Pd12MgSc3 (P4/mmm, no. 123) by DFT-r2SCAN -> n(Sc 3d) per atom summed over filled states 1.7, EF-referenced center of mass of the occupied Sc 3d partial DOS -2.60 eV, n(Pd 4d) per atom summed over filled states 9.4, EF-referenced center of mass of the occupied Pd 4d partial DOS -2.68 eV
Ni3Sr2N2 (Cmce, no. 64) by DFT-r2SCAN -> n(Ni 3d) per atom summed over filled states 8.7, EF-referenced center of mass of the occupied Ni 3d partial DOS -1.97 eV, n(N 2p) per atom summed over filled states 4.5, EF-referenced center of mass of the occupied N 2p partial DOS -4.75 eV
Np4PuS10 (I4/m) by DFT-HSE06 -> theoretical E_gap 1.42 eV
VK2O2F3 (Pnma, no. 62) by DFT-r2SCAN -> pressure derivative of the band gap 0.5 meV/GPa, theoretical band gap volume deformation potential -0.02 eV, theoretical logarithmic volume derivative of the minimum direct bandgap -0.02 eV, bulk modulus −V(∂P/∂V) 39.0 GPa
MnCr3Ti2 (R-3m, no. 166) by DFT-r2SCAN (remark: metallic, and in good metals electrons carry most of the heat) -> ratio of bulk to shear moduli (K/G) 2.28, vl 6.81 km s⁻¹, shear sound velocity 3.59 km s⁻¹, vm 4.01 km s⁻¹, θD 506 K, κ_min 1.4 W/(m·K)
ZnNb4 (C2/m, no. 12) by DFT-r2SCAN -> volume-normalised absorption cross-section of a small spherical particle in water over 400–700 nm 13 μm²/μm³, volume-normalised absorption cross-section of a small spherical particle in water over 700–1350 nm 3.3 μm²/μm³
V2Al5 (P4/mbm) by DFT-r2SCAN -> net spin moment 0.00 μB per atom
Sn2AlY5 (I4/mcm, no. 140) by DFT-r2SCAN -> DOS at the Fermi level (SOC included) 0.62 per eV per atom
Al2AgTe3I (Cm, no. 8) by r²SCAN+rVV10 -> n(Ag 4d) per atom summed over filled states 9.9, occupied Ag 4d band center relative to the valence band maximum -3.84 eV, n(Al 3p) per atom summed over filled states 1.8, n(Te 5s) per atom summed over filled states 1.7, occupied Te 5s band center relative to the valence band maximum -11.45 eV, n(Te 5p) per atom summed over filled states 4.5
C7H5KO5S (P-1, no. 2) by DFT-HSE06 -> theoretical E_gap 4.63 eV
PtNiLa2N (P4/mmm, no. 123) by DFT-r2SCAN -> La 5d partial density of states at the Fermi level per eV per La atom 0.64, La 4f partial density of states at the Fermi level per eV per La atom 0.093, Ni 3d partial density of states at the Fermi level per eV per Ni atom 0.83, Pt 5d partial density of states at the Fermi level per eV per Pt atom 0.13, N 2p partial density of states at the Fermi level per eV per N atom 0.24
Np2MnI8 (C2/m, no. 12) by r²SCAN+U+rVV10 -> manganese site moment 4.62 μB, neptunium site moment 3.85 μB